First-principles data

With DFT-r2SCAN, we obtain for CuIn2AsS2 (I-4m2) a V/N of 23.5 Å^3/atom.
With HSE06+D3, we obtain for BiScO4 (P2/c) a V/N of 12.2 Å^3/atom.
Calculations on Li3Ca3Nd3Mg16Zn4 (R3m) with DFT-r2SCAN yield a V/N of 23.6 Å^3/atom.
Calculations on Nb3Fe3Si2 (R-3m) with DFT-r2SCAN yield a V/N of 14.0 Å^3/atom.